1. Tm₃Ni₆Al₂ in Im3̄m, #229, (2 1 1) face, top layer 2 Tm, then 3 Ni: DFT-r2SCAN work function 3.45 eV
2. Ca₂Ni₁₂P₇ in P6̄, #174, (101̄0) face, top layer Ni, then P and Ca: DFT-r2SCAN work function 3.65 eV
3. YbAgSi in P6̄2m, #189, (101̄0) face, top layer half a layer of YbAgSi, then Ag: DFT-r2SCAN work function 3.73 eV
4. gamma''-NbNi₃, (0 0 1) face, top layer NbNi, then 2 Ni: DFT-r2SCAN work function 4.29 eV